Simulation summary

We ran HSE06-D3//r²SCAN+rVV10 on oxygen adatom on amorphous Al2O3 with a surface OH density of 7.2 per nm² (coverage 0.90 per nm²) (remark: not checked against measurements; one small patch, and a learned potential made the glass; the surface is metastable, as it has a lower form; at best metastable, as a reacted form is lower in r2SCAN+rVV10; a bond of the surface opens) and found that its adsorption energy (negative if bound) is -1.61 eV and its adsorption energy (against half a free O2 molecule) is 1.11 eV.